| crystal | symmetry | method | result |
|---|---|---|---|
| La₅BiTe₄ | I4/mmm | r2SCAN+rVV10 | ⟨q_Bader⟩(La) 1.51 e; ⟨q_Bader⟩(Bi) -1.62 e; ⟨q_Bader⟩(Te) -1.48 e |
| La₂RuIr₃Si₄ | P4̄m2 | DFT (r2SCAN) | ⟨q_Bader⟩(La) 1.59 e; ⟨q_Bader⟩(Ru) -0.86 e; ⟨q_Bader⟩(Ir) -1.54 e; ⟨q_Bader⟩(Si) 0.57 e |
| BaLa₂MnS₅ | I4/mcm | DFT (r2SCAN) | ⟨q_Bader⟩(Ba) 1.54 e; ⟨q_Bader⟩(La) 1.91 e; ⟨q_Bader⟩(Mn) 1.17 e; ⟨q_Bader⟩(S) -1.30 e |
| ScMoO₂ | C2/c | r2SCAN+U | ⟨q_Bader⟩(Sc) 2.09 e; ⟨q_Bader⟩(Mo) 0.68 e; ⟨q_Bader⟩(O) -1.39 e |